First-principles data

HSE06 on r2SCAN geometries predicts that an O atom (neighbours Ga at 1.84 Å (which has 4 O), Ga at 1.85 Å (4 O), Zn at 2.06 Å (5 O); H at 2.27 Å; 2.27 Å from the defect) at an O vacancy holding one H (charge -1; as H on metal; the missing O was bonded to 3 In; nearest metals In at 1.9 Å, In at 1.9 Å, In at 2.0 Å, Zn at 2.9 Å and Ga at 3.5 Å) in a-InGaZnO₄ (cooling rate 3 K/ps) (remark: such values missed their lab check; a learned potential made the glass; metals trap two of the electrons, and in HSE06 such forms are almost never as stable as charge +1; includes a lasting rearrangement of the glass) has a quadrupole coupling C_Q of ¹⁷O of -3.83 MHz and a field-gradient asymmetry η of 0.76.

transition-state theory on ωB97M-V//r2SCAN+rVV10 gives the reaction O-H* + SiMe3(OMe) → O-SiMe2(OMe)* + CH4 (first ligand exchange) on α-cristobalite SiO₂(101) with 4.9 Q3 silanols (single Si-OH) per nm² (periodic surface cell, 1.63 nm²) (remark: r2SCAN+rVV10 missed its lab check on barriers) a log10 of the rate constant of crossing the barrier in s⁻¹ (from the adsorbed state, 100 °C) of -15.1, a log10 of the rate constant of crossing the barrier in s⁻¹ (from the adsorbed state, 200 °C) of -9.4, a log10 of the rate constant of crossing the barrier in s⁻¹ (from the adsorbed state, 300 °C) of -5.7 and a log10 of the rate constant of crossing the barrier in s⁻¹ (from the adsorbed state, 400 °C) of -3.1.